Simulation summary

[r2SCAN, with independent particles] BaMg2Cu in Cmcm, #63: optical constant k of the film at 193 nm = 1.23, n (film, λ = 193 nm) = 0.61, thickness for OD 3 at 193 nm = 94 nm
[r2SCAN, with independent particles] D022 TiAl3 in I4/mmm: optical constant k of the film at 193 nm = 3.15, n (film, λ = 193 nm) = 0.78, thickness for OD 3 at 193 nm = 35 nm
[r2SCAN, with independent particles] Sr3Cr2O8 in R-3m: optical constant k of the film at 193 nm = 0.91, n (film, λ = 193 nm) = 2.15
[r2SCAN, with independent particles] Heusler Co2FeSn in Fm-3m: optical constant k of the film at 193 nm = 1.88, n (film, λ = 193 nm) = 2.13
[r2SCAN+rVV10, with independent particles] HgSbP in P3m1: optical constant k of the film at 193 nm = 1.97, n (film, λ = 193 nm) = 0.74
[r2SCAN, with independent particles] CaCu7O12 in Im-3, #204: optical constant k of the film at 193 nm = 0.45, n (film, λ = 193 nm) = 0.87
[r2SCAN with the gap of HSE06, with independent particles] Ag2MnGeTe4 in I-42m: optical constant k of the film at 193 nm = 1.94, n (film, λ = 193 nm) = 1.79
[r2SCAN with the gap of HSE06, with independent particles] ordered BaHf0.5Ti0.5O3 in Fm-3m, #225: optical constant k of the film at 193 nm = 0.39, n (film, λ = 193 nm) = 1.98
[r2SCAN with the gap of HSE06, with independent particles] Rb2BaOsO6 in R-3, #148: optical constant k of the film at 193 nm = 0.00, n (film, λ = 193 nm) = 1.56
[r2SCAN+rVV10, with independent particles] Ba3Sn4Bi in Cmc21, #36: optical constant k of the film at 193 nm = 1.89, n (film, λ = 193 nm) = 0.87, thickness for OD 3 at 193 nm = 60 nm
[r2SCAN, with independent particles] LaNi3In6 in Pmmn: optical constant k of the film at 193 nm = 2.18, n (film, λ = 193 nm) = 0.88
[r2SCAN with the gap of HSE06, with independent particles] Ca6VO8 in Fm-3m, #225: optical constant k of the film at 193 nm = 0.35, n (film, λ = 193 nm) = 2.04
[r2SCAN, with independent particles] LaPt4In in F-43m: optical constant k of the film at 193 nm = 2.15, n (film, λ = 193 nm) = 1.67, thickness for OD 3 at 193 nm = 50 nm
[r2SCAN+rVV10, with independent particles] Sb2TeI in R-3m: optical constant k of the film at 193 nm = 1.31, n (film, λ = 193 nm) = 0.91
[r2SCAN+rVV10, with independent particles] In3Se2 in R-3m, #166: optical constant k of the film at 193 nm = 1.69, n (film, λ = 193 nm) = 1.19, thickness for OD 3 at 193 nm = 66 nm
[r2SCAN+U with the gap of HSE06, with independent particles] V2SiO5 in Fddd, #70: optical constant k of the film at 193 nm = 0.50, n (film, λ = 193 nm) = 2.04